Computed values

DFT-r2SCAN run on near-interface H_i at the GaN(0001)/HfO2 interface, 0.1 Å into the GaN from interface 2, the N face, (000-1), of GaN against HfO2, bonded to 1 N at charge +1, bonded to 2 Hf at charge -1 (remark: one site in one model; shallow levels aren't counted) finished: preferred charge state in the p-type limit (Fermi level at the GaN VBM) = 1 e, lowest-energy charge state with the Fermi level at the GaN CBM = -1 e
r²SCAN+rVV10 run on a single Ag adatom at a close-packed step of Pt(100) (remark: the program warned about an electronic state) finished: distance to the nearest Pt atom at the step's foot = 2.76 Å, Bader atomic charge at the step foot = 0.32 e, unsigned Hirshfeld atomic spin moment at the foot of the step = 0.00 Bohr magnetons
LAK on r²SCAN geometries run on Ga2O3 with an amorphous structure, Ga atom (bonded to 5 O; 3.75 Å from the defect) at an O vacancy (charge +2; the missing O was bonded to 3 Ga; nearest metals Ga at 2.0 Å, Ga at 2.2 Å, Ga at 2.6 Å, Ga at 3.1 Å and Ga at 3.4 Å) (remark: such values missed their lab check; a learned potential made the glass) finished: ⁷¹Ga quadrupolar coupling constant C_Q = -19.9 MHz
DFT-HSE06 run on m-zirconium(IV) oxide, Si(Zr)-Cl(O) associate, charge 0, spin 1/2, on the O site with 3 Zr at a mean 2.09 Å, about C1 symmetry, nucleus: Zr with 6 O at 2.11 to 2.30 Å and 1 Cl at 2.54 Å, with the most spin (remark: not checked against measurements; this charge is never the stable one) finished: quadrupole interaction constant eQV_zz/h for zirconium-91 = -24.4 MHz, ηQ = 0.29